{"compound": "NbSe₂", "system": "atomically thin sheet, -2.4% biaxial strain in its plane", "method": "DFT (PBE)", "lowest optical-branch frequency at the BZ center (negative for an imaginary mode) [cm-1]": 128.8}
{"compound": "ZrSiC₂", "space_group": "#156", "method": "PET-OMat-S+D3(BJ) (machine-learned potential)", "lowest optical-branch frequency at the BZ center (negative for an imaginary mode) [cm-1]": 37.01}